At the r2SCAN meta-GGA level, Sc2Hf2InGaN2 (P3m1) shows a formation energy of -1.29 eV per atom.
At the r2SCAN meta-GGA level, Ti3O5 (C2/m) shows a formation energy of -3.21 eV per atom. Experimentally, Ti3O5 (C2/m) has a formation enthalpy of -2457.2 kJ/mol (298 K).
At the HSE06 hybrid DFT level, GaAlO3 (No. 148) shows a formation energy of -2.54 eV per atom.
According to r2SCAN+rVV10, DyInI3Br (No. 14) has a formation energy of -1.32 eV per atom.
At the r2SCAN meta-GGA level, MoRu3Ge3Si (R3) shows a formation energy of -0.27 eV per atom.
At the r2SCAN meta-GGA level, NbAl4 (Cmcm) shows a formation energy of -0.28 eV per atom.
At the r2SCAN meta-GGA level, SiB2 (No. 191) shows a formation energy of 0.65 eV per atom.
At the r2SCAN meta-GGA level, Cd2ZnI6 (No. 68) shows a formation energy of -0.72 eV per atom.
According to r2SCAN meta-GGA, Sc4MgB4ON2 (P-3m1) has a formation energy of -1.58 eV per atom.
According to r2SCAN+rVV10, Cd2AsI (No. 122) has a formation energy of -0.35 eV per atom.
At the DFT (PBEsol) level, Ca2Y3Bi4Hf3O8 (No. 38) shows a formation energy of -2.54 eV per atom.
According to r2SCAN meta-GGA, Si3As4 (No. 12) has a formation energy of -0.08 eV per atom.
According to r2SCAN meta-GGA, Mo5C2 (No. 15) has a formation energy of -0.06 eV per atom.
According to PBE0, ZnFeO2 (No. 115) has a formation energy of -1.52 eV per atom.
According to r2SCAN meta-GGA, SrFe2O4 (No. 14) has a formation energy of -2.14 eV per atom.
According to PBE0, ErReO5 (I-4) has a formation energy of -2.33 eV per atom.
At the r2SCAN meta-GGA level, AlCr(BO3)2 (C2/m) shows a formation energy of -2.69 eV per atom.
At the DFT (PBEsol) level, calcium digermanide (CaGe2) (No. 141) shows a formation energy of -0.44 eV per atom.
According to r2SCAN+rVV10, anti-ThCr2Si2-type La2BiO2 has a formation energy of -2.96 eV per atom.
According to r2SCAN+U+rVV10, NiGaAlO4 (No. 74) has a formation energy of -2.38 eV per atom.
At the r2SCAN meta-GGA level, lead metaniobate (PbNb2O6) (No. 15) shows a formation energy of -2.61 eV per atom.
According to r2SCAN+rVV10, GaAs3 (No. 6) (spin-restricted) has a formation energy of -0.08 eV per atom.
At the r2SCAN meta-GGA level, BaSn2Sb2 (No. 166) shows a formation energy of -0.52 eV per atom.
According to r2SCAN+U, Ti3V2O11 (C2/c) has a formation energy of -2.82 eV per atom.